| compound | method | remark | ΔEf [Mo(s), CH4(g), NH3(g), H2(g) reference] [eV] |
|---|---|---|---|
| Mo((CH3)3CN)2(N(CH3)2) adsorbed on Si-terminated Mo3Si(110) | RPBE//rev-vdW-DF2 | the same calculation in rev-vdW-DF2 missed its lab check | 10.01 |